Within HSE06, a nearest-neighbor Be_Ga–Si_Ga pair in beta-Ga2O3 in C2/m, #12 (charge +1, spin 1/2, on the Ga site with 4 O at a mean 1.84 Å and the Ga site with 4 O at a mean 1.84 Å, about Cs symmetry, nucleus: Ga with 4 O at 1.83 to 1.89 Å, 4.37 Å from the atom with the most spin) (remark: the isotropic part lacks core polarization) is found to have a smallest-magnitude principal value of the ⁶⁹Ga hyperfine tensor of -2.41 MHz, an intermediate-magnitude principal value of the ⁶⁹Ga hyperfine tensor of -2.86 MHz and a ⁶⁹Ga principal hyperfine coupling constant (largest in magnitude) of -3.15 MHz. adsorbed SiClF3 on the silicon-terminated (210) surface of HfSi (indexed with b < c < a) was studied in optB88-vdW//rev-vdW-DF2 (remark: the same calculation in rev-vdW-DF2 missed its lab check), where its ΔE_ads (negative for stable adsorption) equals -0.53 eV and its ΔE_f [HF(g)/SiH4(g)/HCl(g)/H2(g) reference] equals -5.35 eV. In on Hf's site next to S on O's site in monoclinic HfO2 in P21/c (charge 0, spin 1/2, on the O site with 3 Hf at a mean 2.08 Å, about C1 symmetry, nucleus: In with 5 O at 2.07 to 2.38 Å and 1 S at 2.36 Å, part of the defect, 2.36 Å from the atom with the most spin) was studied in HSE06 (remark: this charge is never the stable one), where its ¹¹⁵In nuclear quadrupole coupling constant equals -260 MHz, its quadrupole asymmetry parameter equals 0.14, its net spin within the atom's Voronoi cell equals 0.009 electrons, its spin-up minus spin-down s occupation in the atom's PAW sphere equals 0.002 electrons, its integrated p spin density inside the atomic PAW sphere equals 0.004 electrons and its integrated d spin density inside the atomic PAW sphere equals 0.004 electrons. Within HSE06, an O vacancy near the SiO2 interface on the polar faces of 4H-SiC (model 3) (3.2 Å into the amorphous SiO2 from interface 1, the Si face, (0001), of 4H-SiC against SiO2, at a site bonded to 2 Si) (remark: one site in one model) is found to have a total spin moment in charge state +1 of 1 Bohr magnetons, a shortest Si-Si distance across the vacancy in charge state +1 of 3.58 Å and a highest Hirshfeld atomic spin density, on Si, q = +1 of 0.60 Bohr magnetons. A nearest-neighbor P_Si–Vac_Hf pair in hafnon (HfO4Si) (charge 0, spin 1/2, about C1 symmetry, nucleus: Hf with 8 O at 1.97 to 2.36 Å, 2.36 Å from the atom with the most spin) was studied in r2SCAN on HSE06 geometries (remark: this charge is never the stable one), where its net spin within the atom's Voronoi cell equals -0.009 electrons. wurtzite AlN with O on 6.25% of the anion sites and compensating vacancies on 2.08% of the cation sites ((0001) film at -1% biaxial strain, Al47N45O3 cell, uniform polarization reversal through the layered hexagonal structure) was studied in PBEsol (remark: not checked against measurements), where its polarization switching barrier equals 441.6 meV per formula unit and its energy of the switched state referenced to the as-built state, dopants staying on the same sites equals 0.0 meV per formula unit. Within r2SCAN on HSE06 geometries, the W_Ga defect in AsGa (charge 0, spin 1/2, about D2d symmetry, nucleus: As with 1 W at 2.45 Å and 3 Ga at 2.47 Å, 2.45 Å from the atom with the most spin, mean of 4 alike) (remark: the ground state is unsure; the isotropic part lacks core polarization; in a test radical the isotropic part was over 25% off the all-electron value) is found to have an isotropic hyperfine coupling to arsenic-75 of -34.5 MHz and a ⁷⁵As anisotropic HFCC (A∥ − A_iso)/2 of -3.03 MHz. An O atom (bonded to 1 In and 2 Ga; 3.55 Å from the defect) at interstitial H (charge +1; as a hydroxyl; nearest metals Ga at 2.3 Å, Zn at 2.5 Å, Ga at 2.7 Å, In at 2.7 Å and Ga at 3.0 Å) in In-Ga-Zn oxide (amorphous, 3:2:1 metal atomic ratio) was studied in LAK on r2SCAN geometries (remark: such values missed their lab check; a learned potential made the glass), where its ¹⁷O quadrupole coupling C_Q (eQV_zz/h) equals 4.93 MHz. Within ωB97M-V/SMD//B3LYP-D4, aqueous-phase scission of the silicon–nitrogen bond in SiF3-N(CH3)2 (a molecular model for SiCN) by the OH⁻ ion (3 further explicit waters, etchant at 1 mol/L, associative path) (remark: this method missed its lab check; ωB97M-V's Si-N barriers are far below those from measured etch rates) is found to have a largest free energy barrier at 25 °C measured from the reactants or any preceding minimum of 42.6 kJ/mol, a per-bond log10 TST rate (rate in s⁻¹) for 1 M etchant at T = 25 °C of 5.3 and a decimal logarithm of the second-order Eyring rate coefficient per bond in dm³ mol⁻¹ s⁻¹ at 25 °C and infinite dilution of 5.3. Within r2SCAN+rVV10//rev-vdW-DF2, the reaction Ru(C6H6)(chd)* → Ru(cyclo[CH2CHCHCHCHCH])(C6H6)* + H* on Ru(10-15) precovered with 1.2 chd per nm² (1.69 nm² cell, chd: 1,3-cyclohexadiene) (remark: the same calculation in rev-vdW-DF2 missed its lab check on clean surfaces' barriers; DFT didn't follow the whole path; the clean surface's value is doubtful) is found to have a TS energy shift, covered minus clean surface, gas-referenced of 0.92 eV. An O atom (bonded to 2 In and 1 Ga; 3.87 Å from the defect) (the higher in coupling of 2 such) at interstitial H (charge +1; as a hydroxyl; nearest metals In at 2.5 Å, In at 2.6 Å, In at 2.7 Å, In at 2.7 Å and Ga at 3.2 Å) in amorphous InGaO_x (In/Ga = 2/1) was studied in LAK on r2SCAN geometries (remark: such values missed their lab check; a learned potential made the glass; the sign means little, as η is near 1), where its ¹⁷O quadrupole coupling C_Q (eQV_zz/h) equals 4.20 MHz. Within r2SCAN, a Zn atom (bonded to 3 O; to 4 O without the defect; 1.71 Å from the defect) at an O vacancy (charge 0; the missing O was bonded to 2 In and 2 Zn; nearest metals Zn at 1.7 Å, In at 2.1 Å, In at 2.1 Å, Zn at 2.7 Å and Zn at 3.3 Å) in amorphous InZnO_x (In/Zn = 1/2) (remark: not checked against measurements; a learned potential made the glass; it may ionize in a larger cell; with the core hole its sign may differ) is found to have an initial-state Zn 1s core-level shift (CLS) from the mean Zn binding energy in the defect-free film of 0.69 eV and an initial-state Zn 1s core-level binding energy shift relative to the same atom in the defect-free structure of 0.63 eV.